NbI$_2$Br$_2$ [#71]; HSE06; calculated energy band gap: 1.7 eV
Fe$_2$Sr$_2$O$_5$ [#123]; r²SCAN; net magnetic moment μ: 0.0 μB per atom
TaCsB$_2$O$_6$ [#38], gap: HSE06, wavelength: 589, thickness: 500; an independent-particle absorption spectrum (r2SCAN, shifted to HSE06's gap); calculated absorption onset relative to the band gap: 0.59 eV; difference in optical absorption threshold between polarizations: 0.19 eV; α(589 nm): 0.00 per μm; maximum theoretical power conversion efficiency (PCE) of a solar absorber layer 500 nm thick: 0.0 %; refractive index at a wavelength of 589 nm: 1.80; birefringence (λ = 589 nm): 0.047
beryllium fluoride [#119]; GGA-PBE; calculated min. direct gap: 7.96 eV